First-principles data

At the HISS level, tetragonal SbSO [I4/mmm] (under uniaxial strain of -1% in the [110] direction) (remark: doubtful) shows a computed band gap of 0.7 eV.